Computed values

Li4O(O2) (space group P-6m2, No. 187) was studied in DFT (r2SCAN), where its energy of formation equals -1.6 eV/atom.

Ti6RuPb2 (space group P-62m, No. 189) was studied in DFT (r2SCAN), where its energy of formation equals -0.2 eV/atom.

Within r2SCAN+rVV10, SnO (space group Iba2) is found to have an energy of formation of -1.4 eV/atom. Measurements on SnO (P4/nmm) find a formation enthalpy of -67.7 kcal/mol (291 K).

Na2HfF6 (space group P-31m, No. 162) was studied in PBE0, where its energy of formation equals -3.5 eV/atom.

2H-AlP was studied in DFT (r2SCAN), where its energy of formation equals -0.7 eV/atom. Experimentally, AlP (F-43m) has a formation enthalpy of -166.5 kJ/mol (single crystal, 298 K).

Zr3V2Si3 (space group P6_3/mcm, No. 193) was studied in DFT (PBEsol), where its energy of formation equals -0.8 eV/atom.

Cs2LiPdI5 (space group P4/mmm, No. 123) was studied in r2SCAN+rVV10, where its energy of formation equals -1.2 eV/atom.

Within DFT (r2SCAN), RaZr4S8 (space group R-3m, No. 166) is found to have an energy of formation of -1.9 eV/atom.

Within DFT (r2SCAN), Ca3TeO6 (space group P2_1/c, No. 14) is found to have an energy of formation of -2.6 eV/atom.

Within r2SCAN+rVV10, ZrSeS (space group P3m1, No. 156) is found to have an energy of formation of -1.7 eV/atom.

Within DFT (r2SCAN), OsAsP (space group P2/m, No. 10) is found to have an energy of formation of -0.4 eV/atom.

Within r2SCAN+D4, AlSbBr5 (space group P-1, No. 2) is found to have an energy of formation of -0.9 eV/atom.

Hg2Ge2O5 (space group C2, No. 5) was studied in hybrid DFT (HSE06), where its energy of formation equals -1.2 eV/atom.

Within optB86b-vdW, Sb(OH)2Br (space group Fmm2) is found to have an energy of formation of -0.9 eV/atom.

Within DFT (r2SCAN), K2PbF6 (space group P31c, No. 159) is found to have an energy of formation of -2.6 eV/atom.

Na3Zn2SbO6 (space group C2/m, No. 12) was studied in DFT (r2SCAN), where its energy of formation equals -1.8 eV/atom.